Simulation summary

formula; symmetry; method; volume [Å³/atom]
Ni7PtCu; Fmm2; PBEsol; 11.1
Ba3SnN; P63/mmc; PBEsol; 32.7
Ag2SiSe3; Cm; PET-OMat-S (machine-learned potential); 25.5
Sc3Ti2N4; C2/m; r²SCAN; 11.8
Mg3CdSe4; P-43m; HSE06; 27.0
ScAu4; I4/m; BEEF-vdW; 18.7
Ca2Pd2Bi; C2/c; r²SCAN; 23.4
SrMg2Ag4; I4/mmm; PET-OMat-S (machine-learned potential); 21.9